With revTPSS, we obtain for rhombohedral CoNi (R-3m) a density of states within about 0.4 eV of the Fermi level of 1.086 states/eV per atom, a spin polarisation near the Fermi level of -70.49 % and a largest spin moment on one atom of 1.653 μB. Experimentally, CoNi (Fm-3m) has an ordered moment of 1.8 μB (for Co, neutron diffraction).
Calculations on Zn2SnO4 (Pbam) (on the lattice of Cd2SnO4) with DFT (PBEsol) (remark: doubtful) yield a density of states within about 0.4 eV of the Fermi level of 0.028 states/eV per atom.
Calculations on orthorhombic ordered Hf$_{0.25}$Zr$_{0.75}$Si (Pmma) (with the lattice vectors of HfTi$_{3}$Si$_{4}$) with DFT (PBE) yield a density of states within about 0.4 eV of the Fermi level of 0.387 states/eV per atom.
Calculations on Cu2FeSnSe4 (I-42m) (+0.5% biaxial strain in the (001) plane) with DFT (PBEsol) yield a density of states within about 0.4 eV of the Fermi level of 0.412 states/eV per atom, a largest spin moment on one atom of 2.913 μB, an energy relative to the unstrained cell of 0.249 meV/atom and a mean in-plane stress, positive in tension of 0.343 GPa.
Calculations on trigonal VW$_{2}$MoS$_{8}$ (P3m1) (pressurized to 2 GPa) with PBE+D3(BJ) yield a density of states within about 0.4 eV of the Fermi level of 0.165 states/eV per atom, a spin polarisation near the Fermi level of -20.32 % and a largest spin moment on one atom of 0.637 μB.
Calculations on monoclinic CdSn$_{5}$O$_{6}$ (Pm) (pressurized to 2.5 GPa) with revTPSS yield a density of states within about 0.4 eV of the Fermi level of 0.081 states/eV per atom.
Calculations on monoclinic AlGaNP (Pc) with DFT (PBE) yield a density of states within about 0.4 eV of the Fermi level of 0.069 states/eV per atom.
Calculations on SnSi2 (C2/m) (+2% uniaxial strain along [001], other dimensions held) with SCAN yield a density of states within about 0.4 eV of the Fermi level of 0.139 states/eV per atom.
Calculations on tetragonal Li$_{2}$Ga$_{5}$ (P4/mbm) with r2SCAN meta-GGA (remark: doubtful: the k-mesh, or the interpolation on it, may be too coarse) yield a density of states within about 0.4 eV of the Fermi level of 0.305 states/eV per atom.
Calculations on HfZrTi2Si8 (Amm2) (+2% biaxial strain in the (001) plane) with AM05 yield a density of states within about 0.4 eV of the Fermi level of 0.297 states/eV per atom.
With DFT-LDA, we obtain for monoclinic CoNi$_{3}$Si$_{8}$ (C2/m) a density of states within about 0.4 eV of the Fermi level of 0.188 states/eV per atom.
With DFT (PBE), we obtain for rhombohedral Li$_{2}$MnTa$_{3}$O$_{8}$ (R3m) a density of states within about 0.4 eV of the Fermi level of 0.288 states/eV per atom, a spin polarisation near the Fermi level of 6.33 % and a largest spin moment on one atom of 3.639 μB.
Calculations on trigonal TaCrN$_{2}$ (P3m1) (NM calculation) with DFT-LDA yield a density of states within about 0.4 eV of the Fermi level of 0.640 states/eV per atom.
With DFT (PBE), we obtain for monoclinic Ti$_{6}$CN$_{5}$ (C2/m) (under biaxial strain of +3% in the (001) plane) a density of states within about 0.4 eV of the Fermi level of 0.418 states/eV per atom, an energy relative to the unstrained cell of 29.08 meV/atom and a mean in-plane stress, positive in tension of 15.34 GPa.
Calculations on trigonal ordered Ta$_{0.5}$Nb$_{0.5}$N (P3m1) (uniaxial strain ε = -2% along [11-20]) with rSCAN yield a density of states within about 0.4 eV of the Fermi level of 0.159 states/eV per atom, an energy relative to the unstrained cell of 7.421 meV/atom and a uniaxial stress, positive in tension of -11.40 GPa.
With DFT (PBE), we obtain for super-Cmcm InSb (uniaxial strain ∥ [001]: +1.6%, transverse dimensions constant) a density of states within about 0.4 eV of the Fermi level of 0.374 states/eV per atom.
Calculations on tetragonal Mg$_{3}$PdNi$_{8}$ (P-4m2) with DFT (PBEsol) yield a density of states within about 0.4 eV of the Fermi level of 0.981 states/eV per atom.
With DFT-LDA, we obtain for orthorhombic PtCu$_{3}$Al$_{8}$ (C222) (under biaxial strain of -0.75% in the (001) plane) a density of states within about 0.4 eV of the Fermi level of 0.352 states/eV per atom.
With r2SCAN meta-GGA, we obtain for orthorhombic Ag$_{11}$CuSn$_{4}$ (Fmm2) ((010)-plane biaxial strain: +3%, cell clamped out of plane) a density of states within about 0.4 eV of the Fermi level of 0.257 states/eV per atom, an energy relative to the unstrained cell of 18.54 meV/atom and a mean in-plane stress, positive in tension of 4.921 GPa.
Calculations on trigonal ordered TaMoS$_{3.5}$Se$_{0.5}$ (P3m1) with DFT (PBE) yield a density of states within about 0.4 eV of the Fermi level of 0.324 states/eV per atom.
With r2SCAN+rVV10, we obtain for tetragonal W$_{5}$Ge$_{3}$ (I4/mcm) (remark: doubtful: the average over energy may be far from the value at the Fermi level itself, and can even change the other way) a density of states within about 0.4 eV of the Fermi level of 0.581 states/eV per atom.
Calculations on monoclinic Ni$_{3}$CdGe$_{4}$S$_{8}$ (Pm) with DFT (PBE) yield a density of states within about 0.4 eV of the Fermi level of 0.540 states/eV per atom, a spin polarisation near the Fermi level of -8.65 % and a largest spin moment on one atom of 0.383 μB.
With DFT (PBEsol), we obtain for orthorhombic ordered Hf$_{0.25}$Ti$_{0.75}$Si$_{2}$ (Amm2) (strained +2.25% in shear between [100] and [010]) a density of states within about 0.4 eV of the Fermi level of 0.283 states/eV per atom, an energy relative to the unstrained cell of 3.351 meV/atom and a shear stress of 3.273 GPa.
With DFT (PBEsol), we obtain for monoclinic HfWTi$_{2}$O$_{8}$ (Pm) ((001)-plane biaxial strain: +1%, cell clamped out of plane) (remark: doubtful) a density of states within about 0.4 eV of the Fermi level of 0.434 states/eV per atom.